Na7BiMg2HgTeO12 (C2)
functional: HSE
theoretical energy gap: 2.53 eV

CoSbSe (P2_13)
functional: DD-r²SCANH with spin-orbit coupling
theoretical energy gap: 0.88 eV

As2O5 (C2/c)
functional: HSE
theoretical energy gap: 4.30 eV

Rb6Ag3O2 (P321)
functional: r²SCAN+rVV10
theoretical energy gap: 0.00 eV